First-principles data

With LAK on r2SCAN geometries, we obtain for an O atom (neighbours Ga at 1.85 Å (which has 4 O), Ga at 1.92 Å (4 O), Ga at 2.01 Å (5 O), Zn at 2.22 Å (4 O); 2.58 Å from the defect) at an O vacancy (charge +2; the missing O was bonded to 1 Ga and 3 Zn; nearest metals Ga at 2.1 Å, Zn at 2.2 Å, Zn at 2.2 Å, Zn at 2.2 Å and Ga at 3.0 Å) in amorphous Ga-Zn oxide (Ga:Zn = 1:1) (remark: such values missed their lab check; a learned potential made the glass; includes a lasting rearrangement of the glass; the sign means little, as η is near 1) a ¹⁷O quadrupole coupling constant (C_Q) of -2.99 MHz and an asymmetry parameter η of the electric field gradient tensor of 0.90.

With LAK, we obtain for Pt9Cu3B5 (P-62m, #189) (r2SCAN structure) an areal ballistic conductance for transport normal to the (0001) plane of 0.495 ×10¹⁵ S/m², an areal ballistic conductance for transport normal to the (10-10) plane of 0.170 ×10¹⁵ S/m², an areal ballistic conductance for transport normal to the (11-20) plane of 0.166 ×10¹⁵ S/m² and an areal ballistic conductance for transport normal to the (10-11) plane of 0.465 ×10¹⁵ S/m².

Calculations on the reaction Hacac → C5H7O2* + H* (by C-H scission, with the H going to the surface's N; Hacac = acetylacetone (enol)) on bare (100) face of TiN (1.16 nm² cell, gas at 10 Pa) with transition-state theory on optB88-vdW//r2SCAN+rVV10 (remark: r2SCAN+rVV10 missed its lab check on sticking probabilities; with estimated vibrations) yield a log k (base 10, k in s⁻¹) for the surface reaction from the adsorbed state at 250 °C of 1.6.

With DFT (PBEsol), we obtain for perovskite SrTiO3 with 1 Sr replaced by Ba in a supercell of 4 formula units (stress-free, space group Pm, pseudocubic axes a ≤ b ≤ c, single domain at 0 K and fixed strain) (remark: the same calculation in r2SCAN+rVV10 missed its lab check; a lower form of the perovskite cell exists; seems to include a switch that may be irreversible; the cell is polar, so this may be a frozen ferroelectric's response; omits the quantum motion that keeps real SrTiO3 non-polar) an effective dielectric constant along the a axis over a ±1 MV/cm field range of 251, a field-induced polarization along a at 1 MV/cm (stiffer sense) of 11.89 μC cm⁻², an energy storage density at 1 MV/cm along the a axis, in the stiffer sense of 4.58 J/cm³, an induced polarization P_ind (1 MV/cm, E ∥ a, softer sense) of 32.46 μC cm⁻² and an energy-storage density W at E = 1 MV/cm (E ∥ a, softer sense) of 4.20 J/cm³.

With PBEsol ΔSCF on r2SCAN+rVV10 geometries, we obtain for a surface O atom (bonded to Si, and to B of the adsorbate; 0.9 Å below the adsorbate-free surface's top heavy atom) beside reacted BCl3 (split into BCl2 (on O) and Cl (on Si)) on dehydrated a-SiO2 (strained, exposed Si sites, 1.4 free OH nm⁻²) (coverage 0.69 per nm²) (remark: its lab check passed, but had no case like this; one small patch, and a learned potential made the glass; the surface is metastable, as it has a lower form; other products may be lower) an O 1s binding energy (referenced to the vacuum level of the adsorbate-free surface, calibrated to one measured line) of 538.66 eV and an O 1s CLS relative to the substrate component of 0.49 eV.

Calculations on an adlayer of atomic Rh on Si-terminated MnP-type RhSi(011) (axes b < a < c) (1.58 nm² cell) with rev-vdW-DF2 (remark: the surface itself rearranges; lies above a mixture of thinner and denser layers in rev-vdW-DF2) yield a work function of the adsorbate-covered surface at 7.6 per nm² of 4.77 eV, an average net Bader charge on each adsorbate at 7.6 nm^-2 of -0.43 e, a work function of the adsorbate-covered surface at 10.1 per nm² of 4.77 eV, an average net Bader charge on each adsorbate at 10.1 nm^-2 of -0.40 e, a work function of the adsorbate-covered surface at 15.2 per nm² of 4.91 eV and an average net Bader charge on each adsorbate at 15.2 nm^-2 of -0.34 e.

With HSE06 on r2SCAN geometries, we obtain for an In atom (bonded to 5 O; 3.96 Å from the defect) at an O vacancy holding one H (charge +1; as H on metal; the missing O was bonded to 2 In and 1 Ga; nearest metals Ga at 1.6 Å, In at 2.2 Å, In at 2.6 Å, In at 3.2 Å and In at 3.6 Å) in amorphous In-Ga-Zn oxide (In:Ga:Zn = 3:1:1) (remark: such values missed their lab check, which had only other elements; a learned potential made the glass) a quadrupole coupling constant C_Q of ¹¹⁵In of 324 MHz.

Calculations on the gas-phase proton-transfer reaction SiBr4 + HI → SiBr3I + HBr with CCSD(T)//ωB97X-D3(BJ) (remark: the same calculation in ωB97M-V missed its lab check on activation energies; its basis overbinds saddles with such heavy atoms, so the barrier is probably too low) yield an enthalpic barrier at 298 K from infinitely separated reactants along the singlet reaction path of 177.8 kJ/mol.

With r2SCAN meta-GGA, we obtain for interstitial F (F_i) diffusion in Ir (Fm-3m, #225) (remark: not checked against measurements) an activation barrier for 3D migration neglecting zero-point vibrational energy of 1.58 eV and a ZPE-corrected migration barrier for 3D diffusion of 1.55 eV.

Calculations on a C atom (bonded to H and 2 C, and to Al of the surface) of intact adsorbed pyrrole on pristine (0001) facet of α-phase Al2O3 (coverage 0.73 per nm²) with r2SCAN ΔSCF on r2SCAN+rVV10 geometries yield a C 1s binding energy (referenced to the vacuum level of the adsorbate-free surface, calibrated to one measured line) of 290.29 eV.

With r2SCAN-D4/SMD//B3LYP-D4, we obtain for the aqueous oxidation of the Ge-Ge bond of GeH2(GeH3)-GeH3 (a cluster model of germanium) by H2O2 with H3O⁺ (3 further explicit waters, etchant at 1 mol/L, its parts already together, one-step oxidation) (remark: this method missed its lab check; the change with temperature is unreliable; ωB97M-V's barriers for Ge and SiGe are far above those from measured etch rates) a base-10 logarithm of the per-bond Eyring rate in s⁻¹ at 80 °C and a pre-associated etchant concentration of 1 mol L⁻¹ of -2.0.

Calculations on gaseous InCl2(AsH3) (name: (arsine)dichloroindium) with ωB97M-V//ωB97X-D3(BJ) yield an In 5s contribution to the hole orbital after ionisation without geometry relaxation of 40 %, a Cl 3p contribution to the hole orbital after ionisation without geometry relaxation of 26 %, an In 5p contribution to the hole orbital after ionisation without geometry relaxation of 20 %, a hole-orbital weight outside the occupied free-atom shells (vertical ionization) of 6 % and a r_rms of the orbital vacated on vertical ionisation of 2.1 Å.

Calculations on the etch step (*Ge)2(*SiCl)SiCl + HCl(g) → (*Ge)2SiCl2 + *SiHCl (HCl breaking the Si-Si dimer bond; Ge in place of two of the site's Si neighbours) on Si(100)-(2×1):Cl with one Cl on each dimer atom (1.18 nm² cell) with RPBE//r2SCAN+rVV10 (remark: not checked against measurements) yield an adsorption energy before reaction (negative if bound) of 0.05 eV and an E(product) − E(separated reactants) of 0.80 eV.

With r2SCAN meta-GGA, we obtain for wurtzite ZnO with Mg on 50% of the cation sites ((0001) film at -1% biaxial strain, one quasi-random Zn24Mg24O48 cell) (remark: not checked against measurements) a v_L along c at constant D of 7.33 km/s.

Calculations on a Zn atom (bonded to 4 O; to 5 O without the defect; 3.75 Å from the defect) at an O vacancy holding one H (charge -1; as H on metal; the missing O was bonded to 1 In and 3 Zn; nearest metals In at 1.9 Å, Zn at 1.9 Å, Zn at 2.3 Å, Zn at 2.4 Å and Zn at 3.6 Å) in In-Zn-O in the amorphous phase (In:Zn at. ratio 1:2) with HSE06 on r2SCAN geometries (remark: such values missed their lab check; a learned potential made the glass; it may ionize in a larger cell; metals trap two of the electrons, and in HSE06 such forms are almost never as stable as charge +1) yield a ⁶⁷Zn NQCC (C_Q) of 34.4 MHz.

With rev-vdW-DF2, we obtain for CH3 on N's site in free-standing monolayer h-BN (remark: the same atoms are lower as another defect; such values missed their lab check) a (2+/0) defect level above the top of the valence band of -1.47 eV, an ε(+2/0) − E_vac of -7.44 eV, a (0/2−) defect level above the top of the valence band of 4.93 eV and an ε(0/-2) − E_vac of -1.04 eV.

Calculations on an O atom (bonded to 1 In and 2 Ga; 3.53 Å from the defect) at an O vacancy (charge 0; the missing O was bonded to 1 In and 2 Ga; nearest metals Ga at 1.3 Å, Ga at 1.7 Å, In at 2.5 Å, Ga at 3.1 Å and Ga at 3.4 Å) in amorphous 1:4:1 indium-gallium-zinc oxide with HSE06 on r2SCAN geometries (remark: such values missed their lab check; a learned potential made the glass) yield a ¹⁷O quadrupole coupling constant (C_Q) of 3.58 MHz.

With ωB97M(2) with measured sublimation enthalpies, we obtain for the reaction 1/2 [RhCl(CO)2]2(g) + 1/4 N2H4(g) → Rh(s) + 2 CO(g) + 1/4 N2(g) + HCl(g) (remark: the same calculation in ωB97M-V missed its lab check) a ΔH_r at 298 K of 0.86 eV.

Calculations on loss of one H atom from adsorbed CH3CCH to the surface, forming CH2CCH* and H*, on Si-terminated TaSi2(10-12) with harmonic transition-state theory on optB88-vdW//rev-vdW-DF2 (remark: the same calculation in rev-vdW-DF2 missed its lab check on barriers) yield a log10 k_fwd (s⁻¹) at 200 °C of 6.1, a log10 k_fwd (s⁻¹) at 300 °C of 7.2, a log10 k_fwd (s⁻¹) at 400 °C of 8.0 and a log10 of the reaction probability per incident gas molecule at 300 °C of 0.0.

With r2SCAN+rVV10, we obtain for one Bi atom on substrate-free monolayer 1H-WSe2 with a W-centred vacancy including three of its first-shell Se atoms (cut from the top face) (remark: this method missed its lab check) a binding energy at the most stable site, relative to the free atom (positive = bound) of 2.41 eV, a transition-state energy relative to the isolated atom, for passage through the sheet of -0.96 eV, a formation energy at the most stable site, referenced to bulk Bi of 0.13 eV, a saddle-point energy for Bi permeation through the sheet, relative to bulk Bi of 1.59 eV, an energy at the global minimum site vs. adatom on the pristine sheet of -2.12 eV and an energy at the through-sheet saddle point with respect to an adatom on the defect-free sheet of -0.67 eV.

Calculations on dissociative electron attachment to gas-phase Rh(SiH3)(CO) producing Rh(SiH3)⁻ and CO with B2GP-PLYP-D3(BJ)//ωB97X-D3(BJ) (remark: not checked against measurements; spin-contaminated) yield a thermodynamic energy threshold E_thr at 0 K of 1.26 eV.

Calculations on the reaction Ni(CH2CHCH2)* + H* → Ni* + CH3CHCH2* on Ni-terminated δ-Ni2Si(100) (axes b < a < c) with r2SCAN+rVV10//rev-vdW-DF2 (remark: the same calculation in rev-vdW-DF2 missed its lab check; the saddle is only one stage's, and another may be higher; DFT didn't follow the whole path) yield an activation energy E_a (reference: reactants adsorbed separately) of 0.43 eV.

With a collision-limit estimate on ωB97M(2)//PBE0-D3(BJ), we obtain for the gas-phase reaction AlMe2Cl(PMe3) → AlMe2Cl + PMe3 (remark: not checked against measurements) an upper-bound log10 k(p→∞) at 200 °C, with k in s⁻¹ of 7.2, an upper-bound log10 k(p→∞) at 300 °C, with k in s⁻¹ of 9.1 and an upper-bound log10 k(p→∞) at 400 °C, with k in s⁻¹ of 10.5.

Calculations on an interstitial Na atom in organosilicate glass (SiCOH) with one methyl per three Si atoms (charge 0, mean over cells) with DD-PBE0 on r2SCAN geometries (remark: not checked against measurements; the glass is a bond-switching model) yield a ΔE‡ for 10 Å migration from the lowest-energy site of 0.65 eV.

Calculations on the band of the bend of OH bonded to two Hf (the lower in wavenumber of 2 such; 4 modes per cell) on aminated monoclinic HfO2(001), with 3.8 bridging NH2 and 3.8 bridging OH per nm² (1.1 nm² cell) with r2SCAN+rVV10 (remark: not checked against measurements) yield an integrated IR absorption intensity per cell, polarised along the surface normal of 64 km/mol.

With rev-vdW-DF2//r2SCAN+rVV10, we obtain for the reaction MoOCl4 → MoOCl3* + Cl* (dissociative adsorption) on bare Al(111) facet (1.10 nm² cell) (remark: r2SCAN+rVV10 missed its lab check on barriers; a lower path may exist; a structure isn't fully relaxed) a relative energy of the transition state (zero = separated reactants) of -2.44 eV and a reverse activation barrier E_a(rev) of 0.68 eV.

Calculations on the reaction NH2* + aniline → NHPh* + NH3 on AlN(0001), with NH2 on three in four of the top Al atoms and NH3 on the rest (1.00 nm² cell) with ωB97M-V//r2SCAN+rVV10 (remark: not checked against measurements; other bonds change too; the polar slab has an unscreened field) yield a reaction energy from the separated reactants to the separated products of 0.33 eV and a by-product desorption energy of 0.34 eV.

With r2SCAN+rVV10, we obtain for a surface Co atom (bonded to H and 7 Si; 0.5 Å below the adsorbate-free surface's top heavy atom) beside reacted HI (split into I (on Co and Si) and H (on Co)) on bare CoSi2(111), ending in a Si-Co-Si trilayer (coverage 0.91 per nm²) (remark: other products may be lower) an internuclear distance of the cobalt-hydrogen bond of 1.57 Å, a shortest Co–Si bond of 2.24 Å and a largest bonded Co–Si distance of 2.37 Å.

With ωB97M-V//ωB97X-D3(BJ), we obtain for the electron-impact fragmentation of HfF2(NH2) gas into the cation HfF(NH2)⁺ and the atomic anion F⁻ (remark: not checked against measurements) a thermodynamic energy threshold E_thr at 0 K of 10.30 eV.

With r2SCAN meta-GGA, we obtain for an O atom (bonded to 1 In and 2 Zn; to 2 In and 2 Zn without the defect; 2.72 Å from the defect) at interstitial H (charge -1; as a hydroxyl; nearest metals Zn at 2.4 Å, Zn at 2.4 Å, In at 2.5 Å, In at 2.6 Å and Zn at 3.4 Å) in In-Zn-O in the amorphous phase (In:Zn at. ratio 1:3) (remark: not checked against measurements; a learned potential made the glass; it may ionize in a larger cell; metals trap two of the electrons, and in HSE06 such forms are almost never as stable as charge +1; without the cell's charged background, about 0.2 eV higher per unit of positive charge; with the core hole its sign may differ) an O 1s XPS binding energy shift (initial-state approximation) referenced to the mean of all O sites in the defect-free film of -0.28 eV and an initial-state O 1s core-level binding energy shift relative to the same atom in the defect-free structure of -0.27 eV.

Calculations on the reaction O-H* + Ru(EtCp)2 → O-Ru(EtCp)* + EtCpH (Ru(EtCp)2 = bis(ethylcyclopentadienyl)ruthenium) at a full inhibitor layer of butanethiol (bound by BuSH + OH* → C4H9S* + H2O; 5.2 per nm²), less one molecule per cell, on OH-terminated amorphous InGaZnO4 (6.9 OH nm⁻²) (1.16 nm² cell, gas at 10 Pa) with transition-state theory on r2SCAN+rVV10 (remark: not checked against measurements; a higher saddle may lie on the way; a lower path may exist; a spectator ligand has slipped on or left its metal; one patch of a glass that a learned potential made; the reference layer relaxed to a lower form; the slab has a lower form; with estimated vibrations) yield a log10 of the net turnover frequency in s⁻¹ at 150 °C, neglecting competing reactions of -44.3, a log10 of the net turnover frequency in s⁻¹ at 250 °C, neglecting competing reactions of -36.1 and a log10 of the net turnover frequency in s⁻¹ at 350 °C, neglecting competing reactions of -30.6.

With CCSD(T)//ωB97X-D3(BJ), we obtain for TaHF2⁺ formation from gas-phase TaHF3 (e⁻ + TaHF3 → TaHF2⁺ + F + 2e⁻) (remark: not checked against measurements) a thermodynamic energy threshold E_thr at 0 K of 14.14 eV.